First-principles data

At the MACE-MPA-0 (machine-learned potential) level, PdPt2Ge4 in P2/m, no. 10 shows a highest zone-centre vibration of the computed cell of 215.2 cm⁻¹ and an energy of mixing from Pt3Ge4 and Pd3Ge4 in the R-3m structure of 3.282 meV/atom.